Calculated properties

freestanding (112)-oriented tetragonal ZrO2 (P42/nmc) thin film with a thickness of 8 cation layers, indexed on a 3.6 × 3.6 × 5.2 Å cell, with 1 HCl taken up on each face per 37 Å² cell / one-shot HSE06 on r2SCAN+rVV10 orbitals and geometries (remark: not checked against measurements) / parent-crystal ΔE vs. bulk monoclinic (P21/c): 96.6 meV per cation
unsupported 3-cation-layer HfO2 (100) slab cleaved from the antipolar Pbca phase, indexed on a 10.0 × 5.2 × 5.0 Å cell, bare / LDA on r2SCAN+rVV10 geometries (remark: not checked against measurements) / parent-crystal ΔE vs. bulk monoclinic (P21/c): 28.9 meV per cation